Calculated properties

Within r²SCAN, Y$_5$Al$_3$C$_4$ in P4/mbm, No. 127 is found to have a net moment of 0.00 μB/atom.